Simulation summary

1. SnPt2S2Se4 in C2/m: r2SCAN+D3(BJ) mean atomic volume 22.1 Å³/atom
2. In2GaAsSb2 in No. 115, P = 8 GPa: HSE06 mean atomic volume 27.3 Å³/atom
3. BaHfSbP in No. 8: r2SCAN mean atomic volume 28.4 Å³/atom
4. HfAg2 in No. 191: LDA mean atomic volume 17.2 Å³/atom